r2SCAN+rVV10//rev-vdW-DF2 gives CH3CH2CH2CH3 adsorbed on Si-terminated hexagonal MoSi2(10-11) (remark: the same calculation in rev-vdW-DF2 missed its lab check on binding energies) a harmonic ΔG_ads at 200 °C, 10 Pa of 0.70 eV, a harmonic ΔG_ads at 300 °C, 10 Pa of 0.92 eV and a harmonic ΔG_ads at 400 °C, 10 Pa of 1.13 eV.